{"formula": "Co5Si (101) surface", "sg": "P4/mmm", "case": "7.4 Å thick film", "xc": "DFT-PBEsol", "net spin moment [μ_B/atom]": 1.13}
{"formula": "Fe3Co2Ni", "sg": "P3m1", "case": "(11-20) surface, 6.1 Å film", "xc": "hybrid DFT (HSE06)", "remark": "not the ground state", "net spin moment [μ_B/atom]": 2.31}
{"formula": "Sc2MnFeCGe2 (010) surface", "sg": "Cm", "case": "5.5 Å thick film", "xc": "DFT-PBEsol", "net spin moment [μ_B/atom]": 0.37}
{"formula": "MnSn4Te2Se3", "sg": "Cm", "xc": "DFT-PBEsol", "net spin moment [μ_B/atom]": 0.50}